DFT results

According to hybrid DFT (HSE06), Cu on Si's site in diamond cubic Si (space group Fd-3m) (charge 0, spin 1/2, about Cs symmetry, nucleus: Si with 4 Si at 2.36 to 2.37 Å, 4.46 Å from the atom with the most spin, mean of 2 alike) (remark: not the lowest state that a search found; not HSE06's ground state; may be spin-contaminated; sensitive to the k-mesh) has a Voronoi spin population of the atom of 0.030 electrons, a site-projected net spin of s character (PAW sphere) of 0.002 electrons, a site-projected net spin of p character (PAW sphere) of 0.011 electrons and an atomic d spin population ρd (PAW sphere) of 0.002 electrons.